Within HSE06, a neutral vacant nitrogen site (site 2 of 6) in Ga3AlN3P in P3m1, no. 156 (48-atom host supercell) is found to have a density of states within about 0.4 eV of the Fermi level of 0.083 states/eV per atom.